DFT results

When magnesium iron oxide (MgFe2O4) in Cmcm is calculated with r2SCAN+U, the Vzz(Mg) is 1.93 ×10²¹ V/m², the asymmetry parameter of the electric field gradient at Mg is 0.46, the absolute value of the nuclear quadrupole coupling constant of magnesium is 9.28 MHz, the max. NQR freq. (Mg) is 2.68 MHz, the Vzz(Fe) is -3.49 ×10²¹ V/m² and the asymmetry parameter of the electric field gradient at Fe is 0.20. When calcium cobalt boride (Ca3Co8B6) in Fmmm is calculated with r²SCAN, the bare intraband plasma frequency ħω_p is 2.70 eV, the lowest bare plasma energy over all polarisations is 2.54 eV, the lowest plasmon energy is 13.45 eV, the solar absorptance of an opaque sample is 49 %, the luminous transmittance T_lum for a 10 nm thin film is 30 % and the width of the photon-energy range with hyperbolic dispersion is 0.00 eV.